DFT results

Task: estimate the HSE06+D3 result for AgZn2AlTe4 (space group I-42m).
Answer: volume per atom 28.4 A^3/atom

Q: What does r2SCAN give for CuGePSe(11-20) surface (space group R3m)?
A: The vacuum work function is 4.84 eV.

Q: What does HSE06 give for delta-AlO3H3?
A: The total magnetic moment per atom is 0.00 Bohr magnetons per atom.

Task: estimate the r2SCAN result for BaSrO4 (space group C2/m).
Answer: total magnetic moment per atom 0.00 Bohr magnetons per atom

Q: What does r2SCAN, against HSE06's band edges give for the N_i defect in yttrium iridium oxide (Y3IrO6) (space group R-3)?
A: The energy of the defect's acceptor level (E_VBM = 0) is 0.75 eV and the depth of the defect's deepest level from the nearer band edge is 1.27 eV.

Task: estimate the HSE06 result for lanthanum indium oxide (LaInO) (space group P4/nmm).
Answer: enthalpy of formation -2.18 eV per atom

Task: estimate the r2SCAN result for AlRbSiO4 (space group Pna21).
Answer: modulus of rigidity (G) 31 GPa and elastic modulus 76 GPa

Q: What does r2SCAN give for AgCu2PSe4 (space group I-42m)?
A: The total magnetic moment per atom is 0.00 Bohr magnetons per atom.

Q: What does r2SCAN+rVV10 give for Cs2NaGaP2 (space group Ibam)?
A: The volume per atom is 28.6 A^3/atom.

Q: What does r2SCAN give for intermetallic Zr4TaAl3 (space group I4/mcm)?
A: The formation energy of the most stable exchange antisite pair is 0.63 eV.

Q: What does r2SCAN give for Ta4Bi8Y3PrO28 (space group P2/m)?
A: The volume per atom is 14.7 A^3/atom.

Task: estimate the HSE06 result for BiTe2 (space group C2/m).
Answer: computed bandgap energy 0.61 eV